First-principles data

Compound, Space group, System, Functional, Remark, Result
diamond cubic silicon, Fd3̄m, "Liᵢ-Au_Si associate, charge -1, spin 1/2, about C1 symmetry, nucleus: Si with 4 Si at 2.36 to 2.37 Å, 5.85 Å from the atom with the most spin", HSE, -, spin density integrated over the atom's Voronoi cell 0.036 electrons; atomic s spin population ρs (PAW sphere) 0.003 electrons; p-projected spin magnetization within the atom's PAW sphere 0.010 electrons; integrated d spin density inside the atomic PAW sphere 0.002 electrons
B substitution for Si at the Si-terminated CoSi₂(111) ∥ bcc Ta(110) CSL interface, -, "1 solute per 1.22 nm², 5:8 surface unit cell match, twist angle 24.7°, Ta strain 0.5% and -1.5%", r²SCAN, "this method missed its lab check; an idealized interface, with no sites tried inside the Ta; the conductor would break within itself first", "Rice-Wang change in work of separation per solute atom, solute on the CoSi₂ fracture surface (negative if embrittling) 0.62 eV; ΔW_sep (solute on the CoSi₂ fracture surface) 0.08 J m⁻²"
a single Si adatom on monolayer MoSe2, -, -, r2SCAN+rVV10, this method missed its lab check on barriers; the search for paths was incomplete; functionals disagree on its spin, adatom migration barrier for hopping in the most favourable direction 0.204 eV
ZB gallium arsenide, -, "Hᵢ-As_Ga associate, μ_tot(q = +1) = 0 μB, μ_tot(q = 0) = 1 μB, q = +1 in a metastable atomic configuration", r²SCAN, "one charge is never the lowest (negative U); such barriers missed their lab check, and real ones can be far lower", "Eb,n (classical, CC diagram, q = +1 before capture) 0.41 eV; Marcus barrier for conduction-band electron capture by the +1 charge state 0.46 eV; classical hole capture barrier at charge 0 from the configuration coordinate diagram 0.25 eV; Marcus barrier height for hole trapping at the defect with charge 0 0.20 eV"
beta-Si3N4, P63/m, "Ir on Si's site, charge 0, spin 1/2, about Cs symmetry, nucleus: Si with 4 N at 1.71 to 1.76 Å, 2.97 Å from the atom with the most spin, mean of 2 alike", HSE, the isotropic part lacks core polarization, ²⁹Si principal hyperfine coupling constant (smallest in magnitude) -13.2 MHz; intermediate-magnitude principal value of the ²⁹Si hyperfine tensor -13.7 MHz; largest-magnitude principal value of the ²⁹Si hyperfine tensor -16.9 MHz
amorphous In-Ga oxide (In:Ga = 3:1), -, "O atom (bonded to 3 In and 1 Ga; 3.56 Å from the defect) at an O vacancy holding one H (charge +1; as H on metal; the missing O was bonded to 3 In and 1 Ga; nearest metals Ga at 1.8 Å, In at 2.2 Å, In at 2.3 Å, In at 2.8 Å and Ga at 3.4 Å)", LAK on r2SCAN geometries, such values missed their lab check; a learned potential made the glass, nuclear quadrupole coupling constant C_Q of ¹⁷O 2.44 MHz
splitting of surface-bound Ta(CH₃O)₃(NH₂) into surface-bound Ta(CH₃O)₂(NH₂) and CH₃O on the nitrogen-terminated (101̄1) face of the epsilon phase of TaN, -, -, optB88-vdW//rev-vdW-DF2, this method puts whole depositions too far uphill, ΔrE for separately adsorbed species -0.19 eV
w-indium nitride, -, "C_In defect, defect charge +1, C in a relaxed off-site position, scattering by free carriers excluded, 1e20 defects per cm³", PBEsol (partly with r2SCAN force constants) + T-matrix and Boltzmann transport, "the same calculation in r2SCAN missed its lab check on dopants that give free carriers; the defect's scattering is probably a little low; from a small supercell, whose images affect the defect strongly; the host's gap nearly or wholly closes in this functional", mean defect-induced phonon scattering rate at 0.5 THz 0.21 ns⁻¹; mean defect-induced phonon scattering rate at 1 THz 6.6 ns⁻¹; mean defect-induced phonon scattering rate at 1.5 THz 110 ns⁻¹; mean defect-induced phonon scattering rate at 2 THz 59 ns⁻¹; mean defect-induced phonon scattering rate at 3 THz 92 ns⁻¹; mean defect-induced phonon scattering rate at 4 THz 100 ns⁻¹
F on N's site near the interface of SiO2 on the polar faces of GaN, -, "3.2 Å into the GaN from interface 1, the Ga face, (0001), of GaN against SiO2", TASK, one site in one model; the same calculation in HSE06 missed its lab check, (+2/0) charge transition level above the VBM of GaN 2.22 eV
the reaction TaH3Cp2(g) + 2 SiCl4(g) + 25/6 H2(g) → TaSi2(s) + 10/3 CH3CCH(g) + 8 HCl(g), -, -, r2SCAN+rVV10//rev-vdW-DF2, "this method missed its lab check, putting depositions too far uphill", "E_elec(products) − E_elec(reactants) 10.40 eV; ΔrG at 200 °C, pi = 1 bar for every gas 6.69 eV; ΔrG at 300 °C, pi = 1 bar for every gas 5.91 eV; ΔrG at 400 °C, pi = 1 bar for every gas 5.14 eV"
HfZrO₄ (HZO), Pc, "N_O-Al_Hf associate, polar orthorhombic phase, Hf and Zr in alternate (001) planes, charge +3, spin 1/2, on the O site with 2 Hf and 1 Zr at a mean 2.11 Å, about C1 symmetry, nucleus: Al with 4 O at 1.79 to 1.89 Å, 1 N at 1.94 Å, 1 Hf at 2.91 Å and 1 Zr at 2.93 Å, part of the defect, 1.94 Å from the atom with the most spin", PBEsol on HSE06 geometries, -, ²⁷Al nuclear quadrupole coupling constant (NQCC) 12.3 MHz; spin density integrated over the atom's Voronoi cell 0.018 electrons
solid Ti(C18H15As)2Cl4 (C18H15As has SMILES c1ccc([As](c2ccccc2)c2ccccc2)cc1), -, "molecular crystal, s.g. P1̄, 1 formula unit per primitive cell, crystallographic disorder resolved into an ordered model", PBE0-D4//rev-vdW-DF2, "the same calculation in rev-vdW-DF2 missed its lab check on differences between like compounds; melting and decomposition are ignored; this method overstates metal-organics' vapor pressures, on average over tenfold; a very soft mode may overstate the entropy and pressure", common logarithm of the equilibrium vapor pressure in Pa at 25 °C -17.9; common logarithm of the equilibrium vapor pressure in Pa at 300 °C 1.7; common logarithm of the equilibrium vapor pressure in Pa at 350 °C 3.4; common logarithm of the equilibrium vapor pressure in Pa at 400 °C 4.8; temperature for a sublimation pressure of 1 Torr 584 K
one adsorbed Al atom at a B-type step (triangular microfacet) of Al(111) with an alternating Al–Mg step edge, -, -, transition-state theory on r2SCAN+rVV10, this method missed its lab check on barriers; the added element's arrangement is assumed, step-edge diffusion hop rate per path along the lower side of the step at 25 °C 2900 s⁻¹; step-edge diffusion hop rate per path along the lower side of the step at 100 °C 200000 s⁻¹; step-edge diffusion hop rate per path along the lower side of the step at 250 °C 2.5e+07 s⁻¹; step-edge diffusion hop rate per path along the lower side of the step at 400 °C 3.6e+08 s⁻¹
HCO adsorbed on Ru(0001) precovered with 1.3 cod per nm², -, "1.59 nm² cell, cod: 1,5-cyclooctadiene", rev-vdW-DF2, -, net Bader charge of the adsorbate -0.66 e; ΔΦ_ads 0.01 eV; highest harmonic wavenumber of the adsorbate 2845 cm⁻¹
Sb_W substitutional defect in amorphous Ni₅₅W₄₅, -, avg. over sites, PBEsol on r2SCAN geometries, not checked against measurements; a learned potential made the glass; only 1 site gave a value, substitution energy relative to bulk Sb and bulk W 0.53 eV
"(2×1) Ge(100) with H on every dimer atom, one each", -, "etch step (*Ge)GeF3 + F(g) → *Ge• + GeF4(g) (F• breaking the last Ge-Ge back bond; once the site has reacted with 2 HF), 1.28 nm² supercell", rev-vdW-DF2//r2SCAN+rVV10, r2SCAN+rVV10 missed its lab check on barriers; a barrierless path may exist; its electronic state is in doubt; semilocal DFT tends to lower or remove radicals' barriers, "forward activation energy, relative to the initial state (IS) 0.45 eV; relative energy of the transition state, with the separated reactants as zero -3.09 eV; reverse barrier from the adsorbed products 0.05 eV; highest overall barrier between any state and a later state, with the desorption step counted 0.68 eV"
rutile germanium dioxide, -, "Ni_Ge defect, charge -1, spin 1/2, about D2h symmetry, nucleus: O with 2 Ge at 1.85 to 1.88 Å and 1 Ni at 1.88 Å, 1.88 Å from the atom with the most spin, mean of 4 alike", DD-PBE0 on HSE06 geometries, -, isotropic hyperfine interaction with the oxygen-17 nucleus -12.4 MHz; A_dip(¹⁷O) (A∥ = A_iso + 2A_dip) 0.91 MHz; ¹⁷O nuclear quadrupole coupling e²Qq/h 8.98 MHz; spin density integrated over the atom's Voronoi cell -0.014 electrons
pristine MgO(100), -, "Cl atom (in Cl3Ti; bonded to Ti; Cl-Ti 2.27 Å) of the adsorbed product of the step TiCl4 → TiCl3* + Cl*, coverage 0.71 × 10¹⁴ cm⁻²", HSE06 ΔSCF on r2SCAN+rVV10 geometries, not checked against measurements; the product may have lower forms, Cl 2p3/2 BE shift (reference: Cl attached to Ti in TiCl₄ vapor) -3.34 eV
YSi, Cmcm, "interstitial C next to a vacancy of Y, in a hole beside the vacant site", r²SCAN, probably only metastable against splitting into two defects, "relaxation volume V_rel calculated with a supercell of 192 lattice sites 1.5 Å3; nearest defect atom–Si distance 1.95 Å; separation between the C defect and the vacancy center 2.16 Å; Q_Bader(C), defect atom -2.25 e"
gas-phase reaction of Ir(acac)(cod) with SiH₂Cl₂ to give Ir(SiH₂Cl)(acac)(cod)Cl, -, "acac: acetylacetonate, cod: 1,5-cyclooctadiene", ωB97M-V//ωB97X-D3(BJ), -, "κ_Eckart (highest TS, 100 °C) 1; κ_Eckart (highest TS, 200 °C) 1; κ_Eckart (highest TS, 300 °C) 1; κ_Eckart (highest TS, 400 °C) 1"
a Si vacancy with added 4 H near the interface of SiO2 on the polar faces of 4H-SiC, -, "0.7 Å into the 4H-SiC from interface 1, the Si face, (0001), of 4H-SiC against SiO2", r²SCAN, one site in one model; this method missed its lab check, "length of the O-H bond, charge 0 0.963 Å; ν̃_harm(O-H), charge state 0 3797 cm⁻¹; anharmonic oxygen-hydrogen stretching wavenumber, charge 0 3624 cm⁻¹; harmonic O–deuterium stretch wavenumber, q = 0 2764 cm⁻¹; anharmonic O–D stretching-mode wavenumber (q = 0) 2672 cm⁻¹"
4H-SiC, P63mc, "F on C's site next to Si on C's site, 4H polytype, charge 0, spin 1/2, on the quasi-cubic site of C and the quasi-cubic site of C, about C1 symmetry", PBEsol on HSE06 geometries, -, total carbon spin population 0.29 electrons; total fluorine spin population 0.05 electrons; total silicon spin population 0.66 electrons
α-cristobalite SiO2(101) with 4.9 F per nm², -, "recoil ejection of F from the surface, kick 50° from the outward normal at a random open azimuth to the F atom, which has 1 F-Si bond to the surface and is outermost, 1.63 nm² cell at 0 K, one trajectory after a recoil of 8.901 eV", r2SCAN molecular dynamics, -, F kinetic energy perpendicular to the surface at 10.42 fs 1.66 eV; F kinetic energy perpendicular to the surface at 26.93 fs 0.47 eV; F kinetic energy perpendicular to the surface at 54.54 fs 0.31 eV; F kinetic energy perpendicular to the surface at 78.94 fs 0.39 eV; F kinetic energy perpendicular to the surface at 106.19 fs 0.37 eV
"aminated monoclinic HfO2(001), with 3.8 bridging NH2 and 3.8 bridging OH per nm², after adding 3.8 HF per nm²", -, "one impact of a neutral 25 eV Ar atom, target at 0 K, bombarded at normal incidence, line of incidence 0.12 Å from F (0.3 Å above the surface) and 1.94 Å from Hf (0.8 Å deep), depth zero at the highest host atom, negative on the vacuum side", r2SCAN molecular dynamics, "one trajectory, not a mean", projectile depth in the 1.2 fs snapshot -3.82 Å; projectile depth in the 7.1 fs snapshot -3.17 Å; projectile depth in the 13 fs snapshot -2.52 Å; projectile depth in the 19 fs snapshot -1.90 Å; projectile depth in the 22.7 fs snapshot -1.57 Å; projectile depth in the 29.2 fs snapshot -1.22 Å